DFT results

Crystal & Space group & Case & Functional & Result \\
\hline
Zr$_2$TaC$_3$ & P$\bar{3}$m1 & - & PBEsol & cell parameter a 3.239 Å; lattice parameter c 7.964 Å; calculated density 9.168 g/cm3; nearest-neighbor distance averaged over all atoms 2.274 Å \\
SrRu$_2$Ga$_3$ & P6/mmm & keeping the CaRu$_2$Ga$_3$ lattice & LDA & density of states N(E) averaged over approximately E$_F$ ± 0.2 eV 0.851 states/eV per atom \\